r²SCAN with semicore states gives a Ga atom (bonded to 4 O at 1.83 to 1.87 Å) in InGaZnO4 (amorphous) (defect-free quenched configuration #2) (remark: such values missed their lab check; a learned potential made the glass) a quadrupole coupling C_Q of ⁷¹Ga of -17.1 MHz.